Computed values

Calculations on the (10-10) surface of hexagonal TiCuSn (No. 186) (CuSn termination above 2 Ti) with r2SCAN meta-GGA yield a work function φ of 4.50 eV.